Simulation summary

| crystal | space group | method | formation energy [eV per atom] |
|---|---|---|---|
| NaBa4CuO10C2 | I-42m | DFT-HSE06 | -2.1 |
| Cu3Nb2O8 | P-1 | DFT-HSE06 | -1.8 |
| SbN | P213 | r2SCAN+rVV10 | 0.3 |
| ZnIn7Ga24N32 | P-43m | r2SCANh | -0.5 |
| MnTl3O4 | P63 | r2SCAN+U | -1.1 |
| ZrMnO3 | R3c | DFT-HSE06 | -2.9 |
| MnMoV6 | P4/mmm | DFT-r2SCAN | -0.1 |
| Hf7ThO16 | Fm-3m | r2SCAN0 | -3.8 |
| chalcopyrite SnCdSb2 | - | DFT-r2SCAN | -0.1 |
| NaPtGe | Pnma | DFT-r2SCAN | -0.5 |
| In31TcTe16Se32 | Cm | r2SCAN+rVV10 | -0.5 |
| FeAg24P7Te32 | P1 | r2SCAN+rVV10 | 0.0 |
| ZnBaOTe | Cmcm | DFT-r2SCAN | -1.8 |
| BeCd3Te4 | I-42m | DFT-HSE06 | -0.5 |
| In2Ag2TeS3 | C2 | r2SCAN+rVV10 | -0.5 |
| GaCo4Fe7 | P-1 | DFT-r2SCAN | -0.1 |